addition reaction VOCl₃ + SiH₄ → VH(SiH₃O)Cl₃ in the gas phase / CCSD(T)//ωB97X-D3(BJ) (remark: not checked against measurements; its basis overbinds saddles with such heavy atoms, so the barrier is probably too low) / Δ‡H at 298 K (singlet PES, referenced to separated reactants): 111.1 kJ/mol
Cu in Fm-3m, interstitial O / DFT-PBEsol (remark: not checked against measurements) / formation energy relative to the most stable O site: 0.00 eV
gas-phase reaction ZrBr2 → ZrBr + Br / a collision-limit estimate on CCSD(T)//PBE0-D3(BJ) (remark: not checked against measurements; a ground state's spin is unsure; spin-orbit coupling is treated only roughly) / upper bound on log10(k∞/s⁻¹) at 200 °C: -35.9 / upper bound on log10(k∞/s⁻¹) at 300 °C: -26.9 / upper bound on log10(k∞/s⁻¹) at 400 °C: -20.5
H-passivated Si(100)-2×1 (one H on every dimer atom) after an uptake of 2.5 HF/nm², recoil ejection of SiF3 from the surface, 1.18 nm² cell, 0 K, one simulation of a 4.07 eV kick along the outward normal to the whole SiF₃ unit, which is anchored by 1 Si-Si bond and whose Si sits 0.93 Å below the top atom / r2SCAN molecular dynamics / magnetisation integrated within the SiF₃ group's atomic spheres at t = 17.8 fs: 0.00 μ_B / magnetisation integrated within the SiF₃ group's atomic spheres at t = 37.3 fs: 0.00 μ_B / magnetisation integrated within the SiF₃ group's atomic spheres at t = 59.8 fs: 0.00 μ_B / magnetisation integrated within the SiF₃ group's atomic spheres at t = 91.3 fs: 0.00 μ_B / magnetisation integrated within the SiF₃ group's atomic spheres at t = 140.8 fs: 0.43 μ_B
4H-carborundum, point defect Be_Si, most stable configuration of each charge state / DD-r2SCAN (remark: not checked against measurements) / minimum principal component of the elastic dipole tensor, charge state -2, Fermi level at the valence band maximum (positive for expansion): -3.2 eV / intermediate principal component of the defect elastic dipole in charge state -2, Fermi energy at the valence-band maximum, positive for a defect that expands the host: -3.2 eV / maximum eigenvalue of the elastic dipole tensor Pij for q = -2 and EF = E_VBM (positive = expansive): 4.9 eV
amorphous HfO2 with 6.7 OH per nm², reaction [C4H9S]* + HfCp(NMe2)3 → NMe2* + [C4H9S]Hf(C5H5)(NMe2)2 (HfCp(NMe2)3 = (cyclopentadienyl)tris(dimethylamido)hafnium) at a full inhibitor layer of butanethiol (bound by BuSH + OH* → C4H9S* + H2O; 3.3 per nm²), 1.19 nm² cell, gas at 10 Pa / transition-state theory on ωB97M-V//r2SCAN+rVV10 (remark: not checked against measurements; from a constrained structure, not a true saddle; one patch of a glass that a learned potential made; with estimated vibrations) / Arrhenius parameter Ea for the rate constant from the adsorbed state at 250 °C: 1.20 eV / decadic logarithm of the rate coefficient in s⁻¹ for reaction out of the adsorbed state at 250 °C: 0.2 / log kb (base 10, backward reaction, s⁻¹) at 250 °C: 5.4 / log10 of the reaction probability at 250 °C: -10.3
breaking of the In-Sb bond in a cluster model of InSb, InCl₂(H₂O)-SbH₂, on reaction with HBr in the aqueous phase, with 3 extra waters treated explicitly, 1 mol L⁻¹ preassembled etchant, metal first coordinates the incoming group / LC-ωPBE-D3(BJ)/SMD//B3LYP-D4 (remark: this method missed its lab check; the metal has fewer neighbors than in many solids, so may react far more easily than its film; the metal may hold too few waters; ωB97M-V's barriers on metals are below measured ones) / Δ‡G at 25 °C (greatest increase from the reactants or any preceding local minimum): 65.9 kJ/mol / log10 of the per-bond transition state theory rate in s⁻¹ at 25 °C with 1 M preformed etchant complex: 1.3
interstitial O at the coincidence interface of B20 CoSi(001) with TiN(001), one solute atom per 0.77 nm², matched at 4:9 surface cells, rotated by 0°, TiN strained by -2.4% and -2.4% / RPBE (remark: the same calculation in r2SCAN missed its lab check; an idealized interface, with no sites tried inside the TiN; the interface was relaxed in a higher electronic state; the host has moments that may be an artifact) / change in ideal work of separation per segregant atom, Rice-Wang thermodynamic model, segregant on the CoSi fracture surface (negative if embrittling): -0.64 eV
the reaction RuCl2(CO)3* + Si* → RuCl(CO)3* + SiCl* on Ru(0001) / harmonic transition-state theory on optB88-vdW//rev-vdW-DF2 (remark: the same calculation in rev-vdW-DF2 missed its lab check on barriers; only an estimate, as no saddle converged; further bonds break past the saddle) / log10 of the site-normalized forward rate constant in s⁻¹ at unit coverages, 200 °C: 5.6 / log10 of the site-normalized forward rate constant in s⁻¹ at unit coverages, 300 °C: 6.7 / log10 of the site-normalized forward rate constant in s⁻¹ at unit coverages, 400 °C: 7.5 / common logarithm of the rate constant of the back reaction in s⁻¹ per site, at 300 °C and unit coverages: 3.4
one excess La atom in hydrogenated a-SiN at 20 at.% H, charge state 0, averaged over the lowest-energy site in each cell / r2SCAN+rVV10 on r2SCAN geometries (remark: not checked against measurements; the glass is a bond-switching model; charge or spin leaves the guest in some cells; the guest binds to a flaw of the glass in some cells) / solution energy referenced to bulk La: -2.51 eV / solution energy referenced to the isolated La atom: -6.73 eV
RhSi(011) surface process Si₂H₆* + Cl* → SiH₃SiH₂* + HCl* (terminating layer Si, MnP-type crystal, axis order b < a < c) / harmonic transition-state theory on r2SCAN+rVV10//rev-vdW-DF2 (remark: the same calculation in rev-vdW-DF2 missed its lab check on barriers; an adsorbate has partly split; further bonds break past the saddle) / common logarithm of the rate constant of the back reaction in s⁻¹ per site, at 300 °C and unit coverages: 5.0
gas-phase reaction Pt(MeCp)2 → Pt(MeCp) + MeCp / a collision-limit estimate on ωB97M-V//PBE0-D3(BJ) (remark: not checked against measurements) / upper bound on log10(k∞/s⁻¹) at 200 °C: -14.9 / upper bound on log10(k∞/s⁻¹) at 300 °C: -8.6 / upper bound on log10(k∞/s⁻¹) at 400 °C: -4.1
nitrided SiO2 on 4H-SiC(11-20), Si atom (bonded to 1 O at 1.60 Å, 1 N at 1.76 Å and 2 C at 1.84 to 1.88 Å; 1.8 Å from the defect's centre; 0.8 Å into the 4H-SiC from the interface) at a C dangling bond (backed by three Si) (charge 0; spin moment 1 μB; 0.8 Å into the 4H-SiC from the interface) in a stack / r2SCAN ΔSCF on HSE06 geometries (remark: atoms' shifts narrowly missed their lab check; one small model of the interface; the mean of any spin-split line; the frozen core made Si's shifts 12% too large in test molecules) / Si 2p chemical shift relative to the same atom in the absence of the defect: -0.07 eV
dissociative electron attachment to gas-phase In(SH)₂ forming SH⁻ and In(SH) / CCSD(T)//ωB97X-D3(BJ) (remark: not checked against measurements) / 0 K thermochemical limit for the reaction: -0.92 eV
non-crystalline In–Ga–Zn oxide with [In]:[Ga]:[Zn] = 2:3:1, Ga atom (bonded to 5 O at 1.89 to 2.03 Å), quenched sample no. 2, free of defects / r2SCAN with semicore states (remark: such values missed their lab check; a learned potential made the glass; the sign means little, as η is near 1) / C_Q(⁷¹Ga): 14.9 MHz
added hydrogen atom in amorphous Ni₅₀Zr₅₀, averaged over cells, tunneling neglected / PBEsol + harmonic transition-state theory on rescaled r2SCAN geometries and vibrations (remark: the same calculation in r2SCAN missed its lab check on diffusion barriers; the glass itself settled at a site, which makes this unsure; for H in metallic glasses such barriers are mostly above the measured ones; a learned potential made the glass; may be off by several orders of magnitude) / diffusion coefficient at 25 °C as log₁₀(D/(m²/s)): -17.9 / diffusion coefficient at 100 °C as log₁₀(D/(m²/s)): -15.6 / diffusion coefficient at 400 °C as log₁₀(D/(m²/s)): -11.5